Formula  Space group  Case  Theory  Remark  Result  observed
β-brass (CuZn)  Pm-3m  (110) surface, 4.2 Å film  DFT-PBE  -  density of states N(E) averaged over approximately E_F ± 0.2 eV 0.508 states/eV per atom  -
WNbTe4  P-6m2  -  rev-vdW-DF2  doubtful: the average over energy may be far from the value at the Fermi level itself, and can even change the other way  density of states N(E) averaged over approximately E_F ± 0.4 eV 0.476 states/eV per atom  -
Bi2OS2  P4/nmm  two-dimensional (2D) nanosheet, 2-layer  PBE+D3(BJ)  -  average nearest-neighbor distance 2.503 Å; thickness d from the bottommost to the topmost atom 24.85 Å; avg. interlayer spacing 13.86 Å  -
Pt3Se4S2  R3  -  optB88-vdW  doubtful: it relaxed to a cell whose proportions differ from the given one's by over 8%  computed E_gap 0.00 eV  -
ordered HfS1.5Se0.5  Cm  two-dimensional (2D) nanosheet, 1-layer slab  DFT (LDA)  doubtful  electron affinity χ 5.45 eV  -
AlBN2  -  (11-20) film, about 8 Å thick ({110} on the underlying cubic axes)  DFT-PBEsol  -  unit-cell edge length a 4.928 Å; unit-cell parameter b 4.951 Å; average nearest-neighbor distance 1.594 Å; thickness d from the bottommost to the topmost atom 7.420 Å  -
ordered Cd0.25Hg0.5Zn0.25Te  I-4  neutral Cd-on-Zn antisite defect (Cd_Zn), 32-atom simulation cell, with respect to the elemental phases  DFT-PBEsol  -  formation energy E_f 0.08 eV  -
Cd3F2Br3Cl  Fmm2  -  DFT-PBEsol  -  density ρ 4.169 g/cm³; average nearest-neighbor distance 2.385 Å; unit-cell edge length a 8.464 Å; unit-cell parameter b 10.88 Å; unit cell dimension c 11.25 Å; average bond length from Br to its 3 closest atoms 2.750 Å  -
cubic ZnS  -  neutral Zn self-interstitial (Zn_i), Zn-rich limit, 32-atom supercell  DFT-PBE  doubtful: it includes the strain energy of another functional's geometry  formation energy E_f 4.66 eV  -
β-InSe  -  -  rVV10  -  V/N 30.9 A^3/atom  -
pyrite-type TiO2  Pa-3  -  HSE03  -  computed E_gap 2.54 eV  TiO2 (anatase, I41/amd): band gap = 3.2 eV (bulk)
Ta3BrCl7  -  sheet  DFT-PBEsol  doubtful  WF 4.05 eV  -